DFT results

| Compound | Symmetry | System | Method | Remark | Computed band gap [eV] | experimental value |
|---|---|---|---|---|---|---|
| ordered Ga0.4Al0.6P0.6As0.4 | R3m | (0001) biaxial strain, ε = +0.5% | HSE06 hybrid DFT | - | 1.96 | - |
| ordered CaS0.2Se0.8 | Immm | - | DFT-LDA | - | 1.92 | - |
| ZnSiN2 | R3m | +4.5% shear strain between [1-100] and [0001] | r2SCAN meta-GGA | - | 1.12 | - |
| CaMn2Ge2 | Fmmm | - | PBEsol+DMFT | - | 0.00 | - |
| orthorhombic BaTiO3 | - | - | PBEsol+SOC | - | 2.23 | BaTiO3 (perovskite, P4mm): band gap = 3.3 eV (approximate) |
| Na2PbGeCl6 | R3 | - | HSE06 hybrid DFT | - | 4.57 | - |
| FrLi3S2 | P-3m1 | - | DFT-LDA | - | 2.33 | - |
| In2Ga2Sb3As | P3m1 | -3% biaxial strain in the (0001) plane | MS-PBEl | - | 0.00 | - |
| NiPtF6 | R-3 | - | optB86b-vdW | - | 1.05 | - |
| ordered Ba0.25Sr0.5Ca0.25S | Cmmm | - | HSE06 hybrid DFT | - | 3.24 | - |
| α-GaN | - | - | GLLB-SC | - | 3.22 | band gap = 3.4 eV (bulk) |
| Mo3AlCN | P-3m1 | same cell size and shape as Ti3AlCN | HSE06 hybrid DFT | - | 0.00 | - |
| BaPdO3 | P63mc | ε_[11-20] = -2.4%, uniaxial | r2SCAN meta-GGA | - | 1.89 | - |
| Sc2TiZn | P4/mmm | - | PBEsol+DMFT | - | 0.00 | - |
| Cd2SeTe | I-42d | - | WC | - | 0.49 | - |
| Ba3SrHf2SeS7 | P1 | - | HSE06 hybrid DFT | - | 3.74 | - |
| CaAlInO4 | P21/m | - | DFT-LDA | - | 2.84 | - |
| AuCd5 | P-62m | - | HSE06 hybrid DFT | - | 0.00 | - |
| YScCTe | P-6m2 | same cell size and shape as YScCSe | DFT (PBEsol) | - | 0.00 | - |
| CrGa | P213 | - | PBEsol+DMFT | not the ground state | 0.00 | - |
| Lu2TeSeH2 | P-6m2 | 1:1 superlattice | TM | - | 1.54 | - |
| Bi2TlO4F | C2/m | on the lattice of Bi2InO4F | B1WC | - | 2.78 | - |
| ordered Sn0.5Ge0.25Si0.25 | Pmm2 | under biaxial strain of +1.5% in the (001) plane, other dimensions fixed | DFT-LDA | - | 0.00 | - |
| Ra2ZrSnO6 | Fm-3m | +1% biaxial strain in the (001) plane | LC-ωPBE | - | 11.02 | - |
| AgGaSTe | Cc | - | RS-DDH | - | 1.44 | - |
| TlTeH | P-1 | +1.6% biaxial strain in the (100) plane, other dimensions held | HSE06 hybrid DFT | - | 0.48 | - |
| GaB3N2As2 | Imm2 | same cell size and shape as GaB3N2P2 | rev-vdW-DF2 | doubtful: the gap is so narrow that the bands may be crossed or inverted | 0.02 | - |
| CsGaAsH | P3m1 | - | evGW0@r2SCAN | - | 2.00 | - |
| LaAlF6 | Fm-3m | - | DD-r2SCANH | - | 13.09 | - |
| AlTaO4 | I41md | - | mBJ | - | 4.26 | - |
| YbPdAg4 | F-43m | same cell size and shape as YbPdCu4 | HSE06 hybrid DFT | - | 0.00 | - |
| LaAgMo2O8 | I-4 | under 5 GPa | RS-DDH+SOC | - | 4.08 | - |